WMoS4, neutral S-on-W antisite in a sheet, 24-atom cell by HSEsol => computed E_gap (HOMO-LUMO) 0.666 eV
Y2Hf2N3 (C2/m) by DFT-LDA (remark: doubtful: it includes the strain energy of another functional's geometry) => ΔH_f -2.05 eV atom⁻¹
Ti4MoWP4 (No. 83) by HSE06 hybrid DFT => v_t (polycrystal) 4.078 km/s, Debye temperature from elastic constants 561.3 K
Ti6ZnBi (Pm-3) by SG4 => density of states within about 0.4 eV of the Fermi energy 1.421 states/eV per atom
SnSb3 (No. 25) by SCAN+rVV10 => density of states within about 0.4 eV of the Fermi energy 0.441 states/eV per atom
Ca3AuSn3Ge2 (No. 157), Na incorporated on the Ca sublattice (Na_{Ca}), 1 in 9 by PET-OMat-S (machine-learned potential) => energy of substitution 1.12 eV
Hf3Ti2Ge3 (No. 193), neutral native Ge interstitial (Ge_{i}), 32-atom cell by HSE06 hybrid DFT => density of states within about 0.4 eV of the Fermi energy 0.365 states/eV per atom
SrPd5Bi2, thin (001)-oriented layer, about 12 Å thick (on the ordered crystal's own axes), with Sb for the outermost Bi by AM05 => E_vac − E_F 4.45 eV
In3BN4 (No. 186) by PET-OMAD-S (machine-learned potential) => isotropic shear modulus μ (Hill approximation) 74.84 GPa, VRH Young's modulus 195.0 GPa, single-crystal elastic constant C11 260.5 GPa, single-crystal elastic constant C12 125.4 GPa, single-crystal elastic constant C13 94.26 GPa, single-crystal elastic constant C33 334.9 GPa
BaCo3NiO8 (No. 166), Cu incorporated on the Ni sublattice (Cu_{Ni}), 1 in 4 by HSE06 hybrid DFT (remark: doubtful) => computed largest gap near E_F 0.674 eV, computed E_gap (HOMO-LUMO) 0.674 eV
Ta2IrAl3 (No. 194), neutral Ir-on-Ta antisite defect (Ir_{Ta}), 36-atom cell by DFT (PBEsol) => density of states within about 0.4 eV of the Fermi energy 0.492 states/eV per atom
Ni2CuAl5 (R3m) by r2SCAN+rVV10 => cell volume per atom 13.5 Å^3/atom
Rh2In2Sn (No. 127), (100) face, 7.1 Å film by HSE06 hybrid DFT (remark: doubtful: it includes the strain energy of another functional's geometry) => surface energy per unit area 1.32 J m⁻²
Nb6Mo5Ru (No. 71), (001) face, 13.5 Å film by HSE06 hybrid DFT (remark: doubtful: it includes the strain energy of another functional's geometry) => surface energy per unit area 3.03 J m⁻²
MnFe7 (No. 139), (100) face, 5.9 Å film by HISS (remark: doubtful) => E_vac − E_F 4.65 eV
Mg2Cd5S5Se2 (No. 8), neutral Cd vacancy (V_{Cd}) (site 5 of 5), 28-atom cell by DFT (PBEsol) (remark: doubtful: it relaxed to a cell whose proportions differ from the given one's by over 8%) => computed largest gap near E_F 1.410 eV, computed E_gap (HOMO-LUMO) 0.000 eV
CdZn3Te4 (R3m) by HSE06 hybrid DFT => computed largest gap near E_F 1.827 eV, computed E_gap (HOMO-LUMO) 1.827 eV
scheelite-type zirconium germanate, Bi incorporated on the Zr sublattice (Bi_{Zr}), 25% Bi by r2SCAN meta-GGA => largest single-site spin moment (m_max) 0.167 μ_B
V3Fe2 (P4/mmm), (110) surface, 4.1 Å film by DFT (PBEsol) => net spin moment 0.00 μB/atom
Hf6NbSn2 (P31m) by DFT (PBEsol) => density of states within about 0.4 eV of the Fermi energy 0.798 states/eV per atom
Zr2TaSiC4 (No. 156) by DFT (PBEsol) => lowest zone-center optical phonon frequency (negative if imaginary) 52.68 cm^-1
SrMgAl3 (No. 119), neutral native Mg interstitial (Mg_{i}), 45-atom cell, from the pure elements by r2SCAN-L (remark: doubtful: it includes the strain energy of another functional's geometry) => defect formation enthalpy ΔH_f 1.93 eV
HfNbCuSi2 (No. 12), Zr incorporated on the Nb sublattice (Zr_{Nb}), 1 in 6 by SOGGA => density of states within about 0.4 eV of the Fermi energy 0.311 states/eV per atom
Ta2MoPd (P4/mmm), W substituting for Mo, 1 in 8 by r2SCAN+rVV10 => density of states within about 0.4 eV of the Fermi energy 0.770 states/eV per atom
Sr2CdO3 (P-3m1), (11-20) surface, 10.6 Å film by r2SCAN+D4 => valence band maximum below the vacuum level 3.80 eV
Ge5Sb3 (Pm-3m) by DFT (PBEsol) => compression modulus 71 GPa
WAl12 (No. 204), Ti incorporated on the W sublattice (Ti_{W}), 1 in 4 by r2SCAN+SOC => density of states within about 0.4 eV of the Fermi energy 0.389 states/eV per atom
RhPd4Zn5 (No. 123), (101) face, 11.9 Å film by DFT-LDA => density of states within about 0.2 eV of the Fermi energy 0.341 states/eV per atom
CaB2S4 (No. 9), neutral Ca vacancy (V_{Ca}), 42-atom cell by DFT-LDA => computed largest gap near E_F 2.508 eV, computed E_gap (HOMO-LUMO) 0.000 eV
Mg2ScPd2 (No. 164), (11-20) face, 9.0 Å film by TM => density of states within about 0.2 eV of the Fermi energy 0.581 states/eV per atom
Zn2WO4 (C2/c), (001) surface, 10.8 Å film by r2SCAN meta-GGA => average nearest-neighbour interatomic distance 1.856 Å, slab thickness d between the centres of the outermost atoms 10.71 Å, minimum distance between any two atoms 1.713 Å
Pb8S3Se3Te2 (Pm), Al substituting for Pb (site 1 of 8), 1 in 16 by DFT-LDA => computed largest gap near E_F 0.317 eV, computed E_gap (HOMO-LUMO) 0.000 eV